First-principles data

crystal; system; method; remark; result
cyclo[C(CHCH)CHCHCHCH]* → cyclo[C(CHC)CHCHCHCH]* + H* on Rh(111); -; harmonic transition-state theory on r2SCAN+rVV10//rev-vdW-DF2; "the same calculation in rev-vdW-DF2 missed its lab check on barriers; the slab's lower magnetic state isn't used"; "log10 of the forward rate constant in s⁻¹ (200 °C) 8.4; log10 of the forward rate constant in s⁻¹ (300 °C) 9.3; log10 of the forward rate constant in s⁻¹ (400 °C) 9.9; log10 of the backward rate constant in s⁻¹ (300 °C, per site at unit coverages) 7.8"
N2H4* → NH2NH* + H* on Ni(111); -; harmonic transition-state theory on rev-vdW-DF2; this method missed its lab check on barriers; "log10 of the forward rate constant in s⁻¹ (200 °C) 6.0; log10 of the forward rate constant in s⁻¹ (300 °C) 7.3; log10 of the forward rate constant in s⁻¹ (400 °C) 8.2; log10 of the backward rate constant in s⁻¹ (300 °C, per site at unit coverages) 2.3; log10 of the reaction probability per collision from the gas (300 °C) 0.0"
elementary step Al(C2H5)3I* → Al(C2H5)2I* + C2H5* on Al3Sc(111) with mixed Al/Sc termination; -; harmonic transition-state theory on RPBE//rev-vdW-DF2; no saddle, as the path falls straight to the products; "log10 of the forward rate constant in s⁻¹ (200 °C) 5.9; log10 of the forward rate constant in s⁻¹ (300 °C) 6.8; log10 of the forward rate constant in s⁻¹ (400 °C) 7.5"
the reaction H2O* + O* → 2 OH* on Co/Si-terminated CoSi(100); -; harmonic transition-state theory on optB88-vdW//rev-vdW-DF2; "the same calculation in rev-vdW-DF2 missed its lab check on barriers; a lower minimum lies just before the saddle"; "log10 of the forward rate constant in s⁻¹ (200 °C, per site at unit coverages) 12.6; log10 of the forward rate constant in s⁻¹ (300 °C, per site at unit coverages) 12.5; log10 of the forward rate constant in s⁻¹ (400 °C, per site at unit coverages) 12.4"
the reaction CCHCH2CCCH2CH2CO* + O* → CCHCHCCCH2CH2CO* + OH* on Ir(211); -; harmonic transition-state theory on optB88-vdW//rev-vdW-DF2; the same calculation in rev-vdW-DF2 missed its lab check on barriers; "log10 of the forward rate constant in s⁻¹ (200 °C, per site at unit coverages) -0.5; log10 of the forward rate constant in s⁻¹ (300 °C, per site at unit coverages) 1.9; log10 of the forward rate constant in s⁻¹ (400 °C, per site at unit coverages) 3.5; log10 of the backward rate constant in s⁻¹ (300 °C, per site at unit coverages) -1.8"
the reaction CH2NH2* → CH2NH* + H* on Sc/Si-terminated ScSi(010) (axes c < a < b); -; harmonic transition-state theory on RPBE//rev-vdW-DF2; -; "log10 of the forward rate constant in s⁻¹ (200 °C) 2.7; log10 of the forward rate constant in s⁻¹ (300 °C) 4.5; log10 of the forward rate constant in s⁻¹ (400 °C) 5.7; log10 of the backward rate constant in s⁻¹ (300 °C, per site at unit coverages) 2.9"
SiCl3* -> SiCl2* + Cl* on IrSi(011) with Si termination, in the b < a < c setting; -; harmonic transition-state theory on rev-vdW-DF2; this method missed its lab check on barriers; "log10 of the forward rate constant in s⁻¹ (200 °C) 12.5; log10 of the forward rate constant in s⁻¹ (300 °C) 12.5; log10 of the forward rate constant in s⁻¹ (400 °C) 12.6; log10 of the backward rate constant in s⁻¹ (300 °C, per site at unit coverages) 6.5"
elementary step Mo(CH3NCH2)* + * → Mo* + CH3NCH2* on Mo(111); -; harmonic transition-state theory on RPBE//rev-vdW-DF2; -; "log10 of the forward rate constant in s⁻¹ (200 °C) 7.5; log10 of the forward rate constant in s⁻¹ (300 °C) 8.5; log10 of the forward rate constant in s⁻¹ (400 °C) 9.2; log10 of the backward rate constant in s⁻¹ (300 °C, per site at unit coverages) 8.5"
the reaction NbCp(CO)* → Nb(CO)* + (Cp)* on Si-terminated NbSi2(10-12); -; harmonic transition-state theory on RPBE//rev-vdW-DF2; "the surface itself rearranges; the barrier may be too low, as DFT didn't follow the whole path"; "log10 of the forward rate constant in s⁻¹ (200 °C) -15.3; log10 of the forward rate constant in s⁻¹ (300 °C) -10.3; log10 of the forward rate constant in s⁻¹ (400 °C) -6.7; log10 of the backward rate constant in s⁻¹ (300 °C, per site at unit coverages) 0.2"
RuO(CH2CHCHCH2)* → RuO* + CH2CHCHCH2* on Ru(0001); -; harmonic transition-state theory on optB88-vdW//rev-vdW-DF2; the same calculation in rev-vdW-DF2 missed its lab check on barriers; "log10 of the forward rate constant in s⁻¹ (200 °C) 5.9; log10 of the forward rate constant in s⁻¹ (300 °C) 7.2; log10 of the forward rate constant in s⁻¹ (400 °C) 8.1; log10 of the backward rate constant in s⁻¹ (300 °C, per site at unit coverages) 7.8"
loss of one H atom from adsorbed CH3O to the surface, forming HCHO* and H*, on Al-terminated CuAl2(001) (θ phase); -; harmonic transition-state theory on rev-vdW-DF2; this method missed its lab check on barriers; "log10 of the forward rate constant in s⁻¹ (200 °C) -3.4; log10 of the forward rate constant in s⁻¹ (300 °C) -0.8; log10 of the forward rate constant in s⁻¹ (400 °C) 1.0; log10 of the backward rate constant in s⁻¹ (300 °C, per site at unit coverages) 0.7"
reaction Ni(tmeda)Cl2* → NiCl2* + tmeda* on Ni/Si-terminated NiSi(111); tmeda: tetramethylethylenediamine; harmonic transition-state theory on RPBE//rev-vdW-DF2; "may be bound too weakly, as this method favours another spin; the path may rise further; it probably has a faster way to split; only an estimate, as no saddle converged"; "log10 of the forward rate constant in s⁻¹ (200 °C) 8.0; log10 of the forward rate constant in s⁻¹ (300 °C) 8.7; log10 of the forward rate constant in s⁻¹ (400 °C) 9.2; log10 of the backward rate constant in s⁻¹ (300 °C, per site at unit coverages) -0.3; log10 of the reaction probability per collision from the gas (300 °C) -4.5"
H atom transfer from adsorbed PH2 to the Si-terminated CoSi2(111) surface, leaving PH*; -; harmonic transition-state theory on RPBE//rev-vdW-DF2; the barrier may be too low, as DFT didn't follow the whole path; "log10 of the forward rate constant in s⁻¹ (200 °C) 8.4; log10 of the forward rate constant in s⁻¹ (300 °C) 9.2; log10 of the forward rate constant in s⁻¹ (400 °C) 9.8; log10 of the backward rate constant in s⁻¹ (300 °C, per site at unit coverages) 6.9"
dissociation of adsorbed CH3CH into adsorbed CH3 and CH on the Si-terminated (112) surface of tetragonal MoSi2; -; harmonic transition-state theory on RPBE//rev-vdW-DF2; -; "log10 of the forward rate constant in s⁻¹ (200 °C) -5.6; log10 of the forward rate constant in s⁻¹ (300 °C) -2.3; log10 of the forward rate constant in s⁻¹ (400 °C) 0.0"
the reaction TaF5* + AlCl2* → TaF4* + AlCl2F* on Al-terminated Al3Ta(110); -; harmonic transition-state theory on RPBE//rev-vdW-DF2; -; "log10 of the forward rate constant in s⁻¹ (200 °C, per site at unit coverages) 11.4; log10 of the forward rate constant in s⁻¹ (300 °C, per site at unit coverages) 11.6; log10 of the forward rate constant in s⁻¹ (400 °C, per site at unit coverages) 11.8; log10 of the backward rate constant in s⁻¹ (300 °C, per site at unit coverages) 3.3"
dissociation of adsorbed CH2 into CH* and H* on Si-terminated C54 TiSi2(111); -; harmonic transition-state theory on r2SCAN+rVV10//rev-vdW-DF2; the same calculation in rev-vdW-DF2 missed its lab check on barriers; "log10 of the forward rate constant in s⁻¹ (200 °C) 7.0; log10 of the forward rate constant in s⁻¹ (300 °C) 8.0; log10 of the forward rate constant in s⁻¹ (400 °C) 8.8; log10 of the backward rate constant in s⁻¹ (300 °C, per site at unit coverages) 6.8"